Computed values

At the DFT (LDA) level, L10 FeNi (remark: doubtful: it includes the strain energy of another functional's geometry) shows an energy relative to the CsCl type structure of -176.9 meV/atom.
According to RPA@r2SCAN, PdCu in R-3m, no. 166 has an energy relative to the CsCl type structure of 26.33 meV/atom.
At the DFT (LDA) level, NiAl in R-3m, no. 166 (remark: doubtful: it includes the strain energy of another functional's geometry) shows an energy relative to the CsCl type structure of 268.7 meV/atom.
At the RPA@r2SCAN level, TiBi in P63/mmc, no. 194 (initialized in the NiAs-type phase) shows an energy relative to the CsCl type structure of -201.7 meV/atom.